We ran r2SCAN on cubic InAg$_{4}$Sr (#216) and found that its formation energy is -0.22 eV atom⁻¹.

When monoclinic Mg$_{2}$Si$_{2}$As$_{3}$P (#5) is calculated with GW (G0W0 from r²SCAN), the calculated E$_{g}$ (direct) is 2.14 eV, the QP weight at the VBM is 0.77, the quasiparticle weight at the conduction band minimum is 0.79, the calculated SOC-corrected band gap is 2.11 eV and the calculated SOC-corrected minimum direct gap is 2.11 eV.

When monoclinic Zn$_{2}$Pd$_{4}$La$_{3}$ (#12) is calculated with r2SCAN, the second-order elastic constant C$_{44}$ is 12.3 GPa, the second-order elastic constant C$_{55}$ is 24.5 GPa, the second-order elastic constant C$_{66}$ is 18.3 GPa, the second-order elastic constant C$_{15}$ is -12.0 GPa, the second-order elastic constant C$_{25}$ is -12.5 GPa and the second-order elastic constant C$_{35}$ is -11.9 GPa.

When monoclinic Ir$_{2}$Sr$_{2}$Si (#15) is calculated with r2SCAN, the N(E$_{F}$) including spin-orbit coupling is 0.28 per eV per atom.